{"formula": "SrNi3B3", "sg": "C2/m", "xc": "r2SCAN meta-GGA", "elastic shear modulus [GPa]": 51, "Young's modulus of elasticity [GPa]": 133}
{"formula": "CeMnFeB6", "sg": "C2/m", "case": "(011) surface", "xc": "r2SCAN meta-GGA", "WF [eV]": 4.06}
{"formula": "ScF3", "sg": "P3_121", "xc": "r2SCAN meta-GGA", "elastic shear modulus [GPa]": 13, "Young's modulus of elasticity [GPa]": 36}
{"formula": "Cr2Te3", "sg": "P-31c", "xc": "r2SCAN meta-GGA", "bulk elastic modulus [GPa]": 45}
{"formula": "Ag2Nb2S5", "sg": "Cmcm", "xc": "r2SCAN+rVV10", "calculated band-gap energy [eV]": 0.00}
{"formula": "Rh2Si (331)", "sg": "Fm-3m", "xc": "DFT (PBEsol)", "WF [eV]": 4.93}
{"formula": "ZnHfRuO6", "sg": "P-42_1m", "xc": "r2SCAN meta-GGA", "formation energy ΔEcp relative to the most competing phases [meV atom⁻¹]": 93, "DOS at the Fermi level [per eV per atom]": 0.18}
{"formula": "Mn2AlC", "sg": "R-3m", "xc": "DFT (PBEsol)", "cell volume per atom [Å3/atom]": 10.7}
{"formula": "LiSi3BO8", "sg": "P1", "xc": "G0W0@r2SCAN", "calculated smallest vertical QP gap minus fundamental QP gap (G₀W₀ without e–h interaction) [eV]": 0.05}
{"formula": "Ga2Al10O17", "sg": "R3m", "xc": "r2SCAN meta-GGA", "E_f [eV per atom]": -3.03}
{"formula": "P8O17", "sg": "P2_1/m", "xc": "r2SCAN+rVV10", "E_f [eV per atom]": -2.03}
{"formula": "BiRhRuO6", "sg": "P2_1/c", "xc": "r2SCAN+rVV10", "density [g/cm³]": 8.18, "formation energy ΔEcp relative to the most competing phases [meV atom⁻¹]": 23, "cohesion energy [eV per atom]": 4.72, "DOS at the Fermi level [per eV per atom]": 0.28}
{"formula": "SiO(NO3)2", "sg": "P2_1", "xc": "r2SCAN+rVV10", "cell volume per atom [Å3/atom]": 12.2}
{"formula": "HgGaTeSeBr", "sg": "Cm", "xc": "r2SCAN+rVV10", "E_f [eV per atom]": -0.51}
{"formula": "Sr3Au2O4", "sg": "C2/m", "xc": "r2SCAN meta-GGA", "cell volume per atom [Å3/atom]": 18.6}
{"formula": "BiRu2O5", "sg": "P2/m", "xc": "r2SCAN+rVV10", "remark": "the magnetic order is undecided", "largest atomic magnetic moment [μB]": 0.86, "μ0M [T]": 0.05, "modulus of the electron spin polarization P(EF) [%]": 17, "energetic preference for ferromagnetism over the lowest-lying alternative ordering [meV per magnetic atom]": -4}